HgMgSe2 (P3m1) was studied in DFT (PBE), where its lowest optical phonon frequency at Γ (imaginary shown as negative) equals 28.28 cm^-1.

Within DFT (PBE), BiSeCl (Pnma) is found to have a lowest optical phonon frequency at Γ (imaginary shown as negative) of 17.05 cm^-1, an ε_∞ (isotropic average) of 6.105 and a direction-averaged n(0) of 2.471.

Within SevenNet-0 (machine-learned potential), K2TaNbS6 (P4/mmm) is found to have a lowest optical phonon frequency at Γ (imaginary shown as negative) of -176.8 cm^-1.

thortveitite-type Ca2As2O7 (C2/m) was studied in DFT (PBEsol), where its lowest optical phonon frequency at Γ (imaginary shown as negative) equals -74.39 cm^-1, its ε_∞ (isotropic average) equals 3.142 and its direction-averaged n(0) equals 1.773.

Within DFT (PBE), CsBa2AsBr2 (P-6m2) (+0.75% biaxial strain in the (0001) plane) is found to have a lowest optical phonon frequency at Γ (imaginary shown as negative) of 27.45 cm^-1.

Within DFT (PBE), Na2HgO2 (I4/mmm) (+2.4% biaxial strain in the (001) plane) is found to have a lowest optical phonon frequency at Γ (imaginary shown as negative) of 102.3 cm^-1, an ε_∞ (isotropic average) of 3.517 and a direction-averaged n(0) of 1.875.

Bi2RuFeO6 (R3) was studied in MACE-MPA-0 (machine-learned potential), where its lowest optical phonon frequency at Γ (imaginary shown as negative) equals 75.13 cm^-1.

MgZnO2 (C2/m) (+3% uniaxial strain along [010], other dimensions held) was studied in DFT (r2SCAN), where its lowest optical phonon frequency at Γ (imaginary shown as negative) equals 118.8 cm^-1, its ε_∞ (isotropic average) equals 3.880 and its direction-averaged n(0) equals 1.970.